Calculated properties

alpha-gallium oxide [R-3c], Ar_i by r²SCAN -> net atomic charge of Ar from Bader analysis, defect charge state +3 0.01 e, net atomic charge of Ar from Bader analysis, defect charge state +2 -0.01 e, net atomic charge of Ar from Bader analysis, defect charge state 0 -0.07 e
GaAl7N8 [Cm], interstitial Ar, an ordered alloy by r²SCAN -> net atomic charge of Ar from Bader analysis, defect charge state +4 -0.12 e, net atomic charge of Ar from Bader analysis, defect charge state +2 -0.15 e, net atomic charge of Ar from Bader analysis, defect charge state +1 -0.12 e, net atomic charge of Ar from Bader analysis, defect charge state 0 -0.19 e
cubic Zn3MgSe4 [P-43m], Ar_i, an ordered alloy by r²SCAN -> net atomic charge of Ar from Bader analysis, defect charge state 0 -0.14 e
orthorhombic YF3 [Pnma], interstitial Ar by r²SCAN -> net atomic charge of Ar from Bader analysis, defect charge state 0 0.02 e, net atomic charge of Ar from Bader analysis, defect charge state -2 0.00 e, net atomic charge of Ar from Bader analysis, defect charge state -4 -0.01 e